crystal & space group & functional & result \\
\hline
TiWMoMn & F-43m & r2SCAN meta-GGA & average volume of titanium atoms by Bader partitioning 9.6 Å³; average volume of tungsten atoms by Bader partitioning 18.1 Å³; average volume of molybdenum atoms by Bader partitioning 16.9 Å³; average volume of manganese atoms by Bader partitioning 13.5 Å³ \\
Cs5AuP2 & P63/mmc & r²SCAN+rVV10 & average volume of cesium atoms by Bader partitioning 39.3 Å³; average volume of gold atoms by Bader partitioning 32.7 Å³; average volume of phosphorus atoms by Bader partitioning 41.2 Å³ \\
ZrNi4Ru & F-43m & r2SCAN meta-GGA & average volume of zirconium atoms by Bader partitioning 12.3 Å³; average volume of nickel atoms by Bader partitioning 11.6 Å³; average volume of ruthenium atoms by Bader partitioning 17.2 Å³ \\
Ga3Te3I & Pnma & r²SCAN+rVV10 & average volume of gallium atoms by Bader partitioning 18.4 Å³; average volume of tellurium atoms by Bader partitioning 41.0 Å³; average volume of iodine atoms by Bader partitioning 46.9 Å³ \\